Computed values

When a homoepitaxial Cu adatom on Cu(111) under 3% biaxial tensile strain is calculated with r2SCAN+rVV10, the nearest-neighbor Cu distance at the saddle point of the minimum-barrier hop is 2.29 Å, the Δz from the clean surface's topmost atom, at the saddle point of the hop with the lowest activation energy is 1.75 Å, the q$_{Bader}$ at the saddle point of the easiest hop is 0.01 e and the size of the adatom's Hirshfeld spin moment at the activated state of the easiest hop is 0.00 μ_B.